Simulation summary

[r2SCAN+rVV10] rhombohedral PdLa6I8 (R-3, rhombohedral), (0001)-oriented surface: surface energy = 0.10 J/m2
[r²SCAN] rhombohedral Co8V5Ti3Li3Si8 (R3m, rhombohedral), (01-12)-oriented surface, spin-restricted (remark: may be polar): surface energy = 2.54 J/m2
[r²SCAN] zinc-blende magnesium telluride, (331)-oriented surface (remark: may be polar): surface energy = 0.56 J/m2
[r²SCAN] monoclinic Sn4Nb6Hf4MgC8 (P2/m, monoclinic), (001)-oriented surface: surface energy = 0.71 J/m2
[r2SCAN+rVV10] tetragonal CuRhMg2Sb2 (I-42d, tetragonal), (213)-oriented surface: surface energy = 1.30 J/m2
[r²SCAN] hexagonal Zr3GaN2 (P63/mmc, hexagonal), (10-11)-oriented surface: surface energy = 1.79 J/m2
[r2SCAN+rVV10] triclinic Au2SiS3 (P-1, triclinic), (-121)-oriented surface: surface energy = 0.50 J/m2
[r²SCAN] Li4Ir7As6 (Im-3m), (110) surface: surface energy = 1.55 J/m2
[r²SCAN] rhombohedral AlCoLa2O6 (R-3, rhombohedral), (11-20)-oriented surface, spin-restricted: surface energy = 1.55 J/m2
[r²SCAN] cubic Os2ZrSc (Fm-3m, cubic), (100)-oriented surface: surface energy = 2.81 J/m2
[r²SCAN] hexagonal ordered Sc0.5Al0.5HfN (P63/mmc, hexagonal), (10-12)-oriented surface: surface energy = 1.92 J/m2
[r²SCAN] tetragonal Ga2Sr5Ge (I4/mcm, tetragonal), (112)-oriented surface: surface energy = 0.50 J/m2
[r2SCAN+rVV10] orthorhombic IrAc2N3 (Immm, orthorhombic), (112)-oriented surface: surface energy = 1.36 J/m2
[GGA-PBEsol] trigonal Zn7NiLi24P4 (P3m1, trigonal), (20-21)-oriented surface, spin-restricted: surface energy = 0.76 J/m2
[GGA-PBEsol] hR24-tungsten triboride, (10-14)-oriented surface: surface energy = 3.59 J/m2
[GGA-PBEsol] Hf3Sn (P63/mmc), (0001) surface: surface energy = 1.61 J/m2
[r2SCAN+rVV10] triclinic InPb5Cs6Br18 (P1, triclinic), (10-1)-oriented surface: surface energy = 0.27 J/m2
[r²SCAN] orthorhombic Nb6O (Fddd, orthorhombic), (103)-oriented surface: surface energy = 2.41 J/m2
[r2SCAN+rVV10] Ba2CdTe3 (Pnma), (001) surface: surface energy = 0.44 J/m2
[r²SCAN] MnIrGa (P63/mmc), (11-24) surface: surface energy = 1.50 J/m2
[r2SCAN+rVV10] trigonal Mg6Ca15Sb4As2S12 (P3, trigonal), (10-11)-oriented surface: surface energy = 0.64 J/m2
[r²SCAN] triclinic AlCsAs2Se5 (P1, triclinic), (010)-oriented surface (remark: may be polar): surface energy = 0.26 J/m2
[r2SCAN+rVV10] tetragonal Bi2Mg5Te2 (I-42d, tetragonal), (110)-oriented surface: surface energy = 0.53 J/m2
[r2SCAN+U] monoclinic Ga2Ni7O10 (P21/m, monoclinic), (011)-oriented surface (remark: may be polar): surface energy = 1.76 J/m2
[r²SCAN] tetragonal hafnium germanate (I41md, tetragonal), (100)-oriented surface: surface energy = 0.89 J/m2
[r²SCAN] orthorhombic BeMgGeO4 (Pnma, orthorhombic), (010)-oriented surface: surface energy = 1.48 J/m2
[r²SCAN] orthorhombic ZrHf2Sc2Ge3 (Cmcm, orthorhombic), (001)-oriented surface: surface energy = 1.60 J/m2
[r²SCAN] hexagonal Ta2LiB6 (P6/mmm, hexagonal), (10-10)-oriented surface: surface energy = 2.78 J/m2
[r²SCAN] monoclinic Ti3B8O6N8 (P21, monoclinic), (001)-oriented surface: surface energy = 0.06 J/m2
[r²SCAN] monoclinic CoHf3Si3 (C2/m, monoclinic), (10-1)-oriented surface: surface energy = 2.33 J/m2
[r²SCAN] monoclinic Sn4ZrAl2O13 (P2/m, monoclinic), (001)-oriented surface (remark: may be polar): surface energy = 1.22 J/m2
[r²SCAN] Hf2C (Fd-3m), (111) surface: surface energy = 2.53 J/m2